{"compound": "WC", "space_group": "No. 187", "system": "V_C–Cl complex", "method": "r²SCAN", "remark": "not checked against measurements; the small cell strains the interstitial, raising its energy", "common logarithm of the vacancy content per matrix atom that puts half of the Cl in Cl–vacancy complexes at 100 °C": -105.4, "common logarithm of the vacancy content per matrix atom that puts half of the Cl in Cl–vacancy complexes at 400 °C": -58.2, "common logarithm of the vacancy content per matrix atom that puts half of the Cl in Cl–vacancy complexes at 800 °C": -36.2}
{"compound": "TiAlN2", "space_group": "No. 141", "system": "V_Al–Cl complex", "method": "r²SCAN", "remark": "not checked against measurements; the small cell strains the interstitial, raising its energy; the lone vacancy reconstructs, with one Ti atom moved from its own site to a site of Al", "common logarithm of the vacancy content per matrix atom that puts half of the Cl in Cl–vacancy complexes at 100 °C": -21.4, "common logarithm of the vacancy content per matrix atom that puts half of the Cl in Cl–vacancy complexes at 400 °C": -11.7, "common logarithm of the vacancy content per matrix atom that puts half of the Cl in Cl–vacancy complexes at 800 °C": -7.2}